Computed values

Calculations on HfFe4Zr (space group F-43m) (on the lattice of HfFe4Pd) with GGA-PBEsol yield a magnetization M of 0.9 μ_B/atom.